Simulation summary

Task: estimate the SevenNet-l3i5 (machine-learned potential) result for Ca4Ag3AuSb4 (Imm2).
Answer: heat of formation -0.72 eV per atom

Task: estimate the r2SCAN result for BeCu₂GeTe₃Se (P1).
Answer: heat of formation -0.26 eV per atom

Task: estimate the HSE06 result for VWO5 (Amm2).
Answer: heat of formation -2.20 eV per atom

Q: What does r2SCAN give for RuPt₄ (R3̄m)?
A: The heat of formation is 0.00 eV per atom.

Task: estimate the r2SCAN result for La₃YO₈ (Cm).
Answer: heat of formation -3.10 eV per atom

Q: What does r2SCAN give for VPdGa (P6̄2m)?
A: The heat of formation is -0.32 eV per atom.

Q: What does PBEsol give for Sr₄SnAs (Cmcm)?
A: The heat of formation is -0.69 eV per atom.

Q: What does revTPSS give for RuO₂ (P4₂/mnm)?
A: The heat of formation is -0.96 eV per atom.
Experiment gives it a formation enthalpy of -305 kJ/mol.

Q: What does SOGGA give for InGaAlBAs₄ (I4̄) (remark: doubtful: it includes the strain energy of another functional's geometry)?
A: The heat of formation is -0.09 eV per atom.

Q: What does LDA give for Mg₃BeS₄ (R3̄m) (remark: doubtful: it includes the strain energy of another functional's geometry)?
A: The heat of formation is -1.33 eV per atom.

Q: What does HSE06 give for ordered W₀.₇₅Mo₀.₂₅ (P4/nmm)?
A: The heat of formation is 0.00 eV per atom.

Q: What does AM05 give for LaRhF₆ (R3̄) (remark: doubtful: it relaxed to a cell whose proportions differ from the given one's by over 8%)?
A: The heat of formation is -2.93 eV per atom.

Task: estimate the MACE-MPA-0 (machine-learned potential) result for CaMg₂CdO₄ (Cmmm).
Answer: heat of formation -2.34 eV per atom

Q: What does SevenNet-0 (machine-learned potential) give for AgAl₄Si (I4₁/amd)?
A: The heat of formation is 0.02 eV per atom.

Q: What does LAK give for Ti₂FeIr₂PdAl₂ (P4̄m2) (remark: doubtful: it includes the strain energy of another functional's geometry)?
A: The heat of formation is -0.82 eV per atom.

Task: estimate the PBEsol result for MgZnSi2SbP3 (P1).
Answer: heat of formation -0.23 eV per atom

Q: What does HSE06 give for CeAgO (P4/nmm)?
A: The heat of formation is -2.26 eV per atom.

Task: estimate the LDA result for CaCu₂Se₂ (P3̄m1).
Answer: heat of formation -0.86 eV per atom

Task: estimate the HSE06 result for MnPdPt₂O₆ (Cmmm) (remark: not the ground state).
Answer: heat of formation -0.88 eV per atom

Task: estimate the r²SCAN+D3(BJ) result for CaSrGe (F4̄3m) (remark: doubtful: it includes the strain energy of another functional's geometry).
Answer: heat of formation -0.67 eV per atom

Q: What does HSE06 give for HfNbBN (R3m)?
A: The heat of formation is -1.06 eV per atom.

Task: estimate the WC result for Sc₂GaCu₃O₆ (C2/m) (remark: doubtful: it includes the strain energy of another functional's geometry).
Answer: heat of formation -2.04 eV per atom

Task: estimate the RPA@r²SCAN result for Li₂GeF₆ (P3̄1m).
Answer: heat of formation -2.90 eV per atom

Q: What does r²SCAN+SOC give for La2Lu2PSbBi2 (P2/m)?
A: The heat of formation is -1.25 eV per atom.